DFT results

r²SCAN run on barium antimonate (space group P3̄1m, trigonal) finished: shear modulus of elasticity = 44 GPa, modulus of elasticity in tension = 114 GPa
r2SCAN+rVV10 run on Li5Cu2Ge2 (space group P-3m1) finished: shear modulus of elasticity = 42 GPa, modulus of elasticity in tension = 97 GPa